DFT results

compound  space group  system  method  result
orthorhombic MoReS<sub>2</sub>Te<sub>2</sub>  Imm2  -  PBEsol  formation energy -0.5 eV/atom
ilmenite-type LiTaO<sub>3</sub>  -  (0001)-oriented surface, 4.8 Å film  PBEsol  electron affinity 2.2 eV